DFT results

At the MS2 level, hexagonal HfMoN2 (P-6m2, #187) shows a density of states within about 0.2 eV of the Fermi level of 0.420 states/eV per atom and a mean Fermi velocity of 4.748 10⁵ m/s.
At the LDA level, monoclinic Pb2ZrGeN4 (Cm, #8) (biaxial ε∥ = -3%, (100) plane) shows an electron effective mass of 0.43 m_e.
At the PBE level, trigonal Te2MoO9 (P-3m1, #164) (pressurized to 10 GPa) shows a volume of 13.2 Å³/atom.
At the MACE-MPA-0 (machine-learned potential) level, monoclinic PdPt3SiGe3 (Pm, #6) shows a shear modulus (Hill average) of 47.69 GPa, a Young's modulus (Hill average) of 128.8 GPa, a Poisson's ratio (Hill average) of 0.350, a longitudinal speed of sound in a polycrystal of 4.165 km/s, a transverse speed of sound in a polycrystal of 1.998 km/s and an elastic Debye temperature of 263.9 K.
At the LDA level, monoclinic YScTa2O8 (P2, #3) (remark: doubtful) shows an electron effective mass of 2.60 m_e.
At the PW91 level, monoclinic CoPt3Ge2Si2 (Pm, #6) shows a calculated band gap of 0.00 eV.
According to PBE+D3(BJ), Ca2BrI3 (P3m1) has a volume of 37.5 Å³/atom.
At the PET-MAD-S 1.6+D3(BJ) (machine-learned potential) level, rhombohedral ordered Sc0.75Al0.25N (R-3m, #166) (biaxial ε∥ = +1.5%, (10-10) plane) shows a volume of 10.6 Å³/atom.
At the PBEsol level, TiPd2Zn (P4/mmm) (remark: doubtful: the k-mesh, or the interpolation on it, may be too coarse) shows a density of states within about 0.2 eV of the Fermi level of 0.894 states/eV per atom and a mean Fermi velocity of 2.760 10⁵ m/s.
At the rigid-ion Morse (force field) level, monoclinic LiCu3Al4O8 (C2, #5) (biaxial ε∥ = -0.5%, (010) plane) shows an energy relative to the unstrained cell of 0.414 meV/atom and a mean in-plane stress, positive in tension of -1.372 GPa.
At the PBEsol level, rhombohedral ordered Sc0.5In0.25Al0.25N (R-3m, #166) (biaxial ε∥ = -1.2%, (0001) plane) (remark: doubtful) shows a hole mass (harmonic mean over directions) of 0.616 m_e.
According to PBEsol, HfTiO4 (Pnc2) (+1.2% biaxial strain in the (001) plane) has a volume of 11.3 Å³/atom.
According to r²SCAN, monoclinic MoV3Se8 (C2/m, #12) has a magnetic moment of 0.39 μB/atom.
According to r²SCAN, CdCl2 (R-3m) has an electron effective mass of 0.38 m_e.
According to PBE0@PBE, rhombohedral LiBiO3 (R-3c, #167) (biaxial ε∥ = +2%, (0001) plane) has a calculated smallest direct gap of 2.048 eV. Experiment gives unstrained LiBiO3 (Pccn) an optical gap of 1.8 eV (diffuse reflectance).
According to r²SCAN, orthorhombic ordered Ba0.8Ca0.2ZrO3 (Cmmm, #65) has an electron effective mass of 0.52 m_e.
At the PBE level, a two-dimensional (2D) nanosheet of CuBr shows a calculated band gap of 1.56 eV.
According to optB88-vdW, rhombohedral ordered Sn0.5Si0.5C (R3m, #160) has a calculated smallest direct gap of 2.245 eV.
At the PBE level, tetragonal Al2Ir (P4/mmm, #123) shows a density of states within about 0.4 eV of the Fermi level of 0.329 states/eV per atom, a Drude plasma energy (mean over directions) of 6.610 eV, a Drude plasma energy (in the basal plane) of 7.134 eV, a Drude plasma energy (along c) of 5.411 eV, a resistivity times mean free path, ρλ (mean over directions) of 11.84 10⁻¹⁶ Ω m² and a resistivity times mean free path, ρλ (in the basal plane) of 10.49 10⁻¹⁶ Ω m².
According to SevenNet-l3i5 (machine-learned potential), tetragonal SrTi2ZrO6 (P4/mmm, #123) has a formation energy of -2.77 eV/atom.
At the HSE06 level, orthorhombic CuGaAsCl (I212121, #24) (remark: doubtful: the step to a band edge, which was taken from another method's bands, may not hold here) shows a calculated smallest direct gap of 1.376 eV.
According to SevenNet-0 (machine-learned potential), rhombohedral ordered Cd0.2Hg0.2Zn0.6S (R3m, #160) (biaxial ε∥ = -2.25%, (11-20) plane) has an energy relative to the unstrained cell of 6.745 meV/atom and a mean in-plane stress, positive in tension of -2.083 GPa.
According to AM05, brannerite-type CdV2O6 (C2/m, #12) ((010) in-plane biaxial strain of +3%, no out-of-plane cell relaxation) has a hole mass (harmonic mean over directions) of 1.338 m_e, an energy relative to the unstrained cell of 10.15 meV/atom and a mean in-plane stress, positive in tension of 3.809 GPa.
At the HSE06 level, orthorhombic ordered SrZr0.5Ti0.5O3 (Pmm2, #25) shows a calculated band gap of 3.97 eV.